Simulation summary

## Rh3Ti4 (107) surface (space group I4/mmm)
r²SCAN results
surface energy: 1.90 J/m²

## BCCoTh (001) surface (space group P4/nmm), no spin
r²SCAN results
surface energy: 1.47 J/m²

## IO5Pr (110) surface (space group C2/c)
r²SCAN results
remark: may be polar
surface energy: 0.88 J/m²

## TiNiSi-type NbOsSi (013) surface
r²SCAN results
surface energy: 2.62 J/m²

## Au32S15Te (110) surface (space group P-43m)
r²SCAN results
surface energy: 0.43 J/m²

## GeOZr3 (010) surface (space group Cmcm)
r²SCAN results
surface energy: 1.61 J/m²

## BeCo2 (110) surface (space group I4/mmm)
r²SCAN results
surface energy: 2.57 J/m²

## ZrFeP (space group Pnma), (210) surface, no spin
PBEsol results
surface energy: 2.30 J/m²

## Ge4O10Zr (100) surface (space group P-1)
r²SCAN results
surface energy: 1.17 J/m²

## O32RuSi7Sr16 (001) surface (space group P1)
r²SCAN results
surface energy: 0.97 J/m²

## B16Ca7O48SnZr8 (01-12) surface (space group R-3)
r²SCAN results
surface energy: 0.76 J/m²

## hexagonal BiPO4 (space group P3121), (21-30) surface
r2SCAN+rVV10 results
surface energy: 0.75 J/m²

## Ba3Bi2O8 (10-11) surface (space group R-3m)
r²SCAN results
surface energy: 0.56 J/m²

## Zn2Zr13 (-111) surface (space group P-1)
r²SCAN results
surface energy: 1.82 J/m²

## GeS2Sn (010) surface (space group Pmc21)
r2SCAN+rVV10 results
surface energy: 0.38 J/m²

## InNi4Zr (211) surface (space group F-43m)
r²SCAN results
surface energy: 1.99 J/m²